Within scalar-relativistic r2SCAN, a neutral C atom interacting with a neutral S atom in vacuum (energetically most favorable electronic state identified) (remark: the basis may hold a barely bound electron too tightly) is found to have an energy of the next electron configuration found above the lowest (0.15 Å apart) of 0.09 eV.